DFT results

periclase (MgO), biaxial ε$_{∥}$ = +2.4%, (001) plane
functional: GGA-PBEsol
strain energy: 9.480 meV/atom
average in-plane normal stress (+ tensile, − compressive): 6.773 GPa

GaAlNP (space group Pmm2), biaxial ε$_{∥}$ = +1%, (001) plane
functional: LDA
strain energy: 1.571 meV/atom
average in-plane normal stress (+ tensile, − compressive): 1.718 GPa

SnSi$_{2}$ (space group Imm2), +3.38% [010]/[001] shear strain
functional: GGA-PBE
strain energy: 4.804 meV/atom
shearing stress: 1.809 GPa

RuNiGe$_{4}$ (space group R$\bar{3}$m), uniaxial ε_[11$\bar{2}$0] = +2%, ε$_{⊥}$ = 0
functional: PET-MAD-S 1.6 (machine-learned potential)
strain energy: 2.619 meV/atom
tension-positive uniaxial stress: 2.591 GPa

zinc-blende HfC, uniaxial ε_[111] = +2.4%, ε$_{⊥}$ = 0
functional: SevenNet-l3i5+D3(BJ) (machine-learned potential)
strain energy: 6.573 meV/atom
tension-positive uniaxial stress: 5.513 GPa

4H-SiC, uniaxial ε_[11$\bar{2}$0] = +2%, ε$_{⊥}$ = 0
functional: Tersoff (force field)
strain energy: 6.141 meV/atom
tension-positive uniaxial stress: 9.389 GPa

MnNi$_{3}$ (space group P4/mmm), -0.8% [001] uniaxial strain
functional: PET-OMat-S (machine-learned potential)
strain energy: 0.324 meV/atom
tension-positive uniaxial stress: -1.196 GPa

NiCu$_{3}$Al$_{4}$ (space group P4/mmm), biaxial ε$_{∥}$ = -0.75%, (110) plane
functional: PET-OMat-S (machine-learned potential)
strain energy: 1.062 meV/atom
average in-plane normal stress (+ tensile, − compressive): -1.757 GPa